Simulation summary

CaPd2Au4 in I4/mmm / DFT (PBEsol) / shear modulus 40 GPa / Young's modulus 108 GPa